the reaction Rh(acac)(CO)2* → Rh(acac)(CO)* + CO* on Rh(111) precovered with 1.3 acac per nm², 1.57 nm² cell, acac: acetylacetonate; harmonic transition-state theory on rev-vdW-DF2 (remark: this method missed its lab check on clean surfaces' barriers; may be too fast, as any rise to the separated fragments isn't counted); log10(k<sub>f</sub>/s⁻¹) at 200 °C 8.6; log10(k<sub>f</sub>/s⁻¹) at 300 °C 9.5; log10(k<sub>f</sub>/s⁻¹) at 400 °C 10.1; base-10 logarithm of the reaction probability per incident gas molecule at 300 °C, if not blocked by the layer 0.0
loss of one H atom from adsorbed CHNH to the Ru(0001) surface, leaving CNH* and H*; harmonic transition-state theory on r²SCAN+rVV10//rev-vdW-DF2 (remark: the same calculation in rev-vdW-DF2 missed its lab check on barriers); log10(k<sub>f</sub>/s⁻¹) at 200 °C 7.4; log10(k<sub>f</sub>/s⁻¹) at 300 °C 8.5; log10(k<sub>f</sub>/s⁻¹) at 400 °C 9.3; 300 °C reverse rate constant per site at unit coverages, log10(k/s⁻¹) 6.5
loss of one H atom from adsorbed SiH<sub>3</sub> to the Ir(111) surface, leaving SiH<sub>2</sub>* and H*; harmonic transition-state theory on r²SCAN+rVV10//rev-vdW-DF2 (remark: the same calculation in rev-vdW-DF2 missed its lab check on barriers; no saddle was found on the path); log10(k<sub>f</sub>/s⁻¹) at 200 °C 13.0; log10(k<sub>f</sub>/s⁻¹) at 300 °C 13.1; log10(k<sub>f</sub>/s⁻¹) at 400 °C 13.1; 300 °C reverse rate constant per site at unit coverages, log10(k/s⁻¹) 3.0
the reaction Mo(CH2CHCH2)(CO)* → Mo(CH2CHCH2)* + CO* on Mo(111); harmonic transition-state theory on optB88-vdW//rev-vdW-DF2 (remark: the same calculation in rev-vdW-DF2 missed its lab check on barriers; the saddle has no imaginary mode on a rigid slab); log10(k<sub>f</sub>/s⁻¹) at 200 °C 12.2; log10(k<sub>f</sub>/s⁻¹) at 300 °C 12.3; log10(k<sub>f</sub>/s⁻¹) at 400 °C 12.4; 300 °C reverse rate constant per site at unit coverages, log10(k/s⁻¹) 11.0
reaction ring-C6* → chain-C6* on Si-terminated C54-TiSi2(111), chain-C6: a chain of bare carbon atoms, ring-C6: a ring of bare carbon atoms; harmonic transition-state theory on RPBE//rev-vdW-DF2 (remark: the surface itself rearranges); log10(k<sub>f</sub>/s⁻¹) at 200 °C 2.6; log10(k<sub>f</sub>/s⁻¹) at 300 °C 4.5; log10(k<sub>f</sub>/s⁻¹) at 400 °C 5.9; log10 of the reverse rate coefficient in s⁻¹ at 300 °C -4.0
loss of one H atom from adsorbed CH<sub>3</sub>CHC to the Co(0001) surface, leaving CH<sub>2</sub>CHC* and H*; harmonic transition-state theory on rev-vdW-DF2 (remark: this method missed its lab check on barriers); log10(k<sub>f</sub>/s⁻¹) at 200 °C 5.1; log10(k<sub>f</sub>/s⁻¹) at 300 °C 6.4; log10(k<sub>f</sub>/s⁻¹) at 400 °C 7.4; 300 °C reverse rate constant per site at unit coverages, log10(k/s⁻¹) 5.7
loss of one H atom from adsorbed C<sub>2</sub>H<sub>2</sub> to the Pt(111) surface, leaving CHC* and H*; harmonic transition-state theory on RPBE//rev-vdW-DF2; log10(k<sub>f</sub>/s⁻¹) at 200 °C -0.1; log10(k<sub>f</sub>/s⁻¹) at 300 °C 2.3; log10(k<sub>f</sub>/s⁻¹) at 400 °C 3.9; 300 °C reverse rate constant per site at unit coverages, log10(k/s⁻¹) 7.2; log10 of the reactive sticking coefficient at 300 °C 0.0
reaction Ir(acac)3* → Ir(acac)2* + acac* on Al/Ir-terminated IrAl(110), acac: acetylacetonate; harmonic transition-state theory on RPBE//rev-vdW-DF2 (remark: DFT didn't follow the whole path; the reactant is unbound in this method, so this means little); log10(k<sub>f</sub>/s⁻¹) at 200 °C 2.0; log10(k<sub>f</sub>/s⁻¹) at 300 °C 4.0; log10(k<sub>f</sub>/s⁻¹) at 400 °C 5.4
the reaction SiH4* → SiH3* + H* on Ru/Si-terminated CsCl-type RuSi(110); harmonic transition-state theory on r²SCAN+rVV10//rev-vdW-DF2 (remark: the same calculation in rev-vdW-DF2 missed its lab check on barriers; it probably has a faster way to split); log10(k<sub>f</sub>/s⁻¹) at 200 °C 9.2; log10(k<sub>f</sub>/s⁻¹) at 300 °C 9.9; log10(k<sub>f</sub>/s⁻¹) at 400 °C 10.5; 300 °C reverse rate constant per site at unit coverages, log10(k/s⁻¹) 9.8; log10 of the reactive sticking coefficient at 300 °C 0.0
the reaction SiHF* → SiH* + F* on Si-terminated MnP-type RhSi(011) (axes b < a < c); harmonic transition-state theory on rev-vdW-DF2 (remark: this method missed its lab check on barriers); log10(k<sub>f</sub>/s⁻¹) at 200 °C 7.7; log10(k<sub>f</sub>/s⁻¹) at 300 °C 8.5; log10(k<sub>f</sub>/s⁻¹) at 400 °C 9.1; 300 °C reverse rate constant per site at unit coverages, log10(k/s⁻¹) 8.3
the reaction OSiO* → SiO* + O* on Al-terminated θ-CuAl2(001); harmonic transition-state theory on r²SCAN+rVV10//rev-vdW-DF2 (remark: the same calculation in rev-vdW-DF2 missed its lab check on barriers; the surface itself rearranges); log10(k<sub>f</sub>/s⁻¹) at 200 °C 4.9; log10(k<sub>f</sub>/s⁻¹) at 300 °C 6.4; log10(k<sub>f</sub>/s⁻¹) at 400 °C 7.4
surface reaction CHCO(ads) + O(ads) → CCO(ads) + OH(ads) on Cu(111); harmonic transition-state theory on r²SCAN+rVV10//rev-vdW-DF2 (remark: the same calculation in rev-vdW-DF2 missed its lab check on barriers); lg(k<sub>f</sub>/s⁻¹) at 200 °C, site-normalised, unit coverages 8.2; lg(k<sub>f</sub>/s⁻¹) at 300 °C, site-normalised, unit coverages 9.0; lg(k<sub>f</sub>/s⁻¹) at 400 °C, site-normalised, unit coverages 9.6; 300 °C reverse rate constant per site at unit coverages, log10(k/s⁻¹) 3.5
reaction Al(dmap)(CH3)* → Al(dmap)* + CH3* on Ni(111), dmap: 1-dimethylamino-2-propoxide; harmonic transition-state theory on RPBE//rev-vdW-DF2; log10(k<sub>f</sub>/s⁻¹) at 200 °C 9.2; log10(k<sub>f</sub>/s⁻¹) at 300 °C 9.8; log10(k<sub>f</sub>/s⁻¹) at 400 °C 10.2; 300 °C reverse rate constant per site at unit coverages, log10(k/s⁻¹) 6.3
elementary step MoONCl<sub>3</sub>* → MoONCl<sub>2</sub>* + Cl* on β-Mo<sub>2</sub>N(001) (Mo/N termination); harmonic transition-state theory on RPBE//rev-vdW-DF2; log10(k<sub>f</sub>/s⁻¹) at 200 °C 9.3; log10(k<sub>f</sub>/s⁻¹) at 300 °C 9.9; log10(k<sub>f</sub>/s⁻¹) at 400 °C 10.4; 300 °C reverse rate constant per site at unit coverages, log10(k/s⁻¹) -5.6
reaction Co(iPr-dad)2* → Co(CH3CH(CH3)NCHCNCH(CH3)CH3)(iPr-dad)* + H* on Co/Si-terminated CoSi(100), iPr-dad: 1,4-diisopropyl-1,4-diazabutadiene; harmonic transition-state theory on optB88-vdW//rev-vdW-DF2 (remark: the same calculation in rev-vdW-DF2 missed its lab check on barriers; an adsorbed state has a lower form, perhaps behind a barrier); log10(k<sub>f</sub>/s⁻¹) at 200 °C 7.3; log10(k<sub>f</sub>/s⁻¹) at 300 °C 8.7; log10(k<sub>f</sub>/s⁻¹) at 400 °C 9.6
the reaction SiCl2SiCl3* → SiCl3* + SiCl2* on Si-terminated CoSi2(111); harmonic transition-state theory on optB88-vdW//rev-vdW-DF2 (remark: the same calculation in rev-vdW-DF2 missed its lab check on barriers); log10(k<sub>f</sub>/s⁻¹) at 200 °C 6.3; log10(k<sub>f</sub>/s⁻¹) at 300 °C 7.4; log10(k<sub>f</sub>/s⁻¹) at 400 °C 8.1; 300 °C reverse rate constant per site at unit coverages, log10(k/s⁻¹) 2.0
elementary step W(cyclo[CCHCHCHCH])(ads) → W(ads) + cyclo[CCHCHCHCH](ads) on the W(110) surface; harmonic transition-state theory on rev-vdW-DF2 (remark: this method missed its lab check on barriers; no saddle, and the path may rise further); log10(k<sub>f</sub>/s⁻¹) at 200 °C 8.0; log10(k<sub>f</sub>/s⁻¹) at 300 °C 8.7; log10(k<sub>f</sub>/s⁻¹) at 400 °C 9.2; 300 °C reverse rate constant per site at unit coverages, log10(k/s⁻¹) 9.4
surface reaction SiH<sub>3</sub>OCH(CH<sub>2</sub>N(CH<sub>3</sub>)<sub>2</sub>)(CH<sub>3</sub>)(ads) → dmap(ads) + SiH<sub>3</sub>(ads) on δ-Ni<sub>2</sub>Si(100) (Ni termination, b < a < c), dmap: 1-dimethylamino-2-propoxide; harmonic transition-state theory on RPBE//rev-vdW-DF2 (remark: it probably has a faster way to split); log10(k<sub>f</sub>/s⁻¹) at 200 °C -5.9; log10(k<sub>f</sub>/s⁻¹) at 300 °C -2.7; log10(k<sub>f</sub>/s⁻¹) at 400 °C -0.4; 300 °C reverse rate constant per site at unit coverages, log10(k/s⁻¹) -1.0; log10 of the reactive sticking coefficient at 300 °C -9.5
Ta(NH)F<sub>2</sub>* → Ta(NH)F* + F* on the N-terminated ε-TaN(10-11) surface; harmonic transition-state theory on optB88-vdW//rev-vdW-DF2 (remark: the same calculation in rev-vdW-DF2 missed its lab check on barriers; an earlier saddle may be higher); log10(k<sub>f</sub>/s⁻¹) at 200 °C 6.0; log10(k<sub>f</sub>/s⁻¹) at 300 °C 7.3; log10(k<sub>f</sub>/s⁻¹) at 400 °C 8.1; 300 °C reverse rate constant per site at unit coverages, log10(k/s⁻¹) 4.9
the reaction Ni(tmeda)Cl* → NiCl* + tmeda* on Ni/Si-terminated NiSi(111), tmeda: tetramethylethylenediamine; harmonic transition-state theory on RPBE//rev-vdW-DF2; log10(k<sub>f</sub>/s⁻¹) at 200 °C 11.5; log10(k<sub>f</sub>/s⁻¹) at 300 °C 12.0; log10(k<sub>f</sub>/s⁻¹) at 400 °C 12.3; 300 °C reverse rate constant per site at unit coverages, log10(k/s⁻¹) 10.1
Al(N(CH<sub>3</sub>)<sub>2</sub>)2(Cp)* → Al(N(CH<sub>3</sub>)<sub>2</sub>)(Cp)* + N(CH<sub>3</sub>)<sub>2</sub>* on the Al/Sc-terminated Al<sub>3</sub>Sc(111) surface; harmonic transition-state theory on r²SCAN+rVV10//rev-vdW-DF2 (remark: the same calculation in rev-vdW-DF2 missed its lab check on barriers); log10(k<sub>f</sub>/s⁻¹) at 200 °C 7.0; log10(k<sub>f</sub>/s⁻¹) at 300 °C 8.2; log10(k<sub>f</sub>/s⁻¹) at 400 °C 8.9; 300 °C reverse rate constant per site at unit coverages, log10(k/s⁻¹) 5.3; log10 of the reactive sticking coefficient at 300 °C 0.0
the reaction Ni(Me-amd)* → Ni(CH3NC(CH2)NCH3)* + H* on Si-terminated NiSi2(111), Me-amd: N,N'-dimethylacetamidinate; harmonic transition-state theory on rev-vdW-DF2 (remark: this method missed its lab check on barriers); log10(k<sub>f</sub>/s⁻¹) at 200 °C -2.2; log10(k<sub>f</sub>/s⁻¹) at 300 °C 0.3; log10(k<sub>f</sub>/s⁻¹) at 400 °C 2.0; 300 °C reverse rate constant per site at unit coverages, log10(k/s⁻¹) 8.1
Al(CH<sub>3</sub>CH(CH<sub>2</sub>)CH<sub>3</sub>)2Cl* decomposition to Al(CH<sub>3</sub>CH(CH<sub>2</sub>)CH<sub>3</sub>)Cl* and CH<sub>3</sub>CH(CH<sub>2</sub>)CH<sub>3</sub>* on the Al-terminated (100) surface of RuAl; harmonic transition-state theory on rev-vdW-DF2 (remark: this method missed its lab check on barriers); log10(k<sub>f</sub>/s⁻¹) at 200 °C 4.3; log10(k<sub>f</sub>/s⁻¹) at 300 °C 5.8; log10(k<sub>f</sub>/s⁻¹) at 400 °C 6.9; 300 °C reverse rate constant per site at unit coverages, log10(k/s⁻¹) 7.7; log10 of the reactive sticking coefficient at 300 °C 0.0
elementary step SiHI<sub>2</sub>* + * → SiI<sub>2</sub>* + H* on tetragonal WSi<sub>2</sub>(112) with Si termination; harmonic transition-state theory on optB88-vdW//rev-vdW-DF2 (remark: the same calculation in rev-vdW-DF2 missed its lab check on barriers; no saddle, as the path falls straight to the products); log10(k<sub>f</sub>/s⁻¹) at 200 °C 8.1; log10(k<sub>f</sub>/s⁻¹) at 300 °C 8.8; log10(k<sub>f</sub>/s⁻¹) at 400 °C 9.3